First-principles data

cesium silver indium bromide (CsAg$_{2}$InBr$_{6}$) [R3] was studied in r2SCAN+rVV10 shifted to the HSE06 gap, where its calculated onset–gap separation (E$_{onset}$ − E$_{gap}$) equals 0.64 eV, its E$_{onset}$ (direct absorption, α = 10/μm) equals 3.60 eV, its linear absorption coefficient (direct transitions, 589 nm) equals 0.00 per μm and its ideal solar cell efficiency η (thickness L = 0.5 μm, direct absorption) equals 6.6 %.
cesium thallium osmium chloride (CsTl$_{2}$OsCl$_{8}$) [P2/m] was studied in r2SCAN+rVV10 shifted to the HSE06 gap, where its calculated onset–gap separation (E$_{onset}$ − E$_{gap}$) equals 0.02 eV, its E$_{onset}$ (direct absorption, α = 10/μm) equals 0.95 eV, its linear absorption coefficient (direct transitions, 589 nm) equals 6.2 per μm and its ideal solar cell efficiency η (thickness L = 0.5 μm, direct absorption) equals 27.3 %.
Nb$_{2}$O(PO$_{4}$)$_{2}$ [Cmce] was studied in r2SCAN shifted to the HSE06 gap, where its calculated onset–gap separation (E$_{onset}$ − E$_{gap}$) equals 0.19 eV, its E$_{onset}$ (direct absorption, α = 10/μm) equals 1.93 eV and its ideal solar cell efficiency η (thickness L = 0.5 μm, direct absorption) equals 23.2 %.
erbium scandium indium selenide (ErSc$_{2}$In$_{3}$Se$_{6}$) [C2/m] was studied in r2SCAN+rVV10 shifted to the HSE06 gap (remark: 4f levels left out), where its calculated onset–gap separation (E$_{onset}$ − E$_{gap}$) equals 1.07 eV, its E$_{onset}$ (direct absorption, α = 10/μm) equals 2.28 eV, its linear absorption coefficient (direct transitions, 589 nm) equals 6.0 per μm and its ideal solar cell efficiency η (thickness L = 0.5 μm, direct absorption) equals 8.2 %.
Within r2SCAN+U shifted to the HSE06 gap, rubidium barium chromium oxide (RbBaCrO$_{4}$) [Pnma] is found to have a calculated onset–gap separation (E$_{onset}$ − E$_{gap}$) of 0.23 eV, an E$_{onset}$ (direct absorption, α = 10/μm) of 4.06 eV, a linear absorption coefficient (direct transitions, 589 nm) of 0.00 per μm and an ideal solar cell efficiency η (thickness L = 0.5 μm, direct absorption) of 8.7 %.
Sr$_{3}$CoSb$_{2}$O$_{9}$ [C2/m] was studied in r2SCAN+U shifted to the HSE06 gap, where its calculated onset–gap separation (E$_{onset}$ − E$_{gap}$) equals 1.04 eV, its E$_{onset}$ (direct absorption, α = 10/μm) equals 4.27 eV, its linear absorption coefficient (direct transitions, 589 nm) equals 0.00 per μm and its ideal solar cell efficiency η (thickness L = 0.5 μm, direct absorption) equals 3.1 %.
β-Ca$_{3}$N$_{2}$ was studied in r2SCAN shifted to the HSE06 gap, where its calculated onset–gap separation (E$_{onset}$ − E$_{gap}$) equals 0.14 eV, its E$_{onset}$ (direct absorption, α = 10/μm) equals 2.77 eV, its linear absorption coefficient (direct transitions, 589 nm) equals 4.1 per μm and its ideal solar cell efficiency η (thickness L = 0.5 μm, direct absorption) equals 23.4 %.
Na3AlAs2 [Ibam] was studied in r2SCAN shifted to the HSE06 gap, where its calculated onset–gap separation (E$_{onset}$ − E$_{gap}$) equals 0.28 eV, its E$_{onset}$ (direct absorption, α = 10/μm) equals 2.49 eV, its linear absorption coefficient (direct transitions, 589 nm) equals 2.6 per μm and its ideal solar cell efficiency η (thickness L = 0.5 μm, direct absorption) equals 21.8 %.